Crystal  Symmetry  Case  Theory  Remark  Result
orthorhombic Sb2S3  -  sulfur self-interstitial  r²SCAN+rVV10 with HSE06 band edges  further charges may be stable  zero-phonon line energy E_ZPL for capture of an electron by the defect with charge +4 1.19 eV; Franck-Condon shift d_FC for capture of an electron by a center of charge +4 0.30 eV; mean phonon energy E_ph for capture of an electron by the +4 charge state 30 meV; lower bound on the Huang–Rhys factor S for electron capture in charge state +4 10.0; classical electron capture barrier ΔE_b (initial charge +4) 0.66 eV; emission peak energy for radiative electron capture in charge state +4 0.89 eV
Zn3BeSe4  I-42m  (001) surface, ending in half a plane of Zn over 2 Se, from the bulk band edges  r2SCAN  -  EA 3.13 eV
Au  -  diffusion of gold-site vanadium via gold vacancies  r2SCAN  -  energy barrier for three-dimensional migration 0.91 eV; maximum saddle-point energy of jumps in which the solute moves 0.91 eV; diffusional activation energy 1.31 eV; vacancy formation energy (E_vf) 0.46 eV; solute–vacancy binding energy E_b (E_b > 0 for attraction) 0.06 eV
Fe2ScF9  #164  (01-11) facet, top layer a half layer of F, then Fe2ScF6, from the bulk band edges  HSE06  -  EA 5.98 eV
Hf3SnO8  P2  Sb on Sn's site  r²SCAN with HSE06 band edges  -  emission linewidth at 300 K for hole capture by the -1 charge state 0.68 eV
C14H9CuNO5  #4  (100) facet, top layer H (out of C3H3), then H (out of CH), 2 C (out of C3H2), H, CH2 (out of C3H2), N, C, C (out of CH), C3H2 (out of C3H3) and C, from the bulk band edges  HSE06  -  ionization potential 5.43 eV
C40 VSi2  P6422  Si migration by the vacancy mechanism, path: the easiest  r²SCAN on a learned potential's paths  -  migration energy barrier 0.63 eV
monoclinic ZrO2  P21/c  C on O's site next to Sr on Zr's site  HSE06  -  E_b for C_O (q = +2) + Sr_Zr (q = -2) -> (C_O–Sr_Zr) (q = 0) (isolated defects minus complex) 1.43 eV; E_b for C_O (q = +1) + Sr_Zr (q = -2) -> (C_O–Sr_Zr) (q = -1) (isolated defects minus complex) 1.03 eV; E_b for C_O (q = 0) + Sr_Zr (q = -2) -> (C_O–Sr_Zr) (q = -2) (isolated defects minus complex) 0.49 eV; E_b for C_O (q = -2) + Sr_Zr (q = -2) -> (C_O–Sr_Zr) (q = -4) (isolated defects minus complex) -1.45 eV